Calculated properties

With r²SCAN, we obtain for Ga6AlNSb6 (Imm2) an E_f of -0.15 eV per atom.
With r²SCAN, we obtain for TiNiAl6 (C2) (-2.4% uniaxial strain along [100], other dimensions held) a DOS within ~0.4 eV of EF of 0.371 states/eV per atom, a strain-induced change in total energy of 5.774 meV/atom and a tension-positive uniaxial stress of -5.448 GPa.